Within r²SCAN+rVV10 and r²SCAN, Ba6TeS5 [C2/m, #12] is found to have a hole–LO-phonon Fröhlich coupling αh of 2.96, an Eb (hole polaron) of 87 meV, a polaron-renormalised hole mass of 1.5 mₑ and an average longitudinal optical (LO) phonon energy of 28 meV.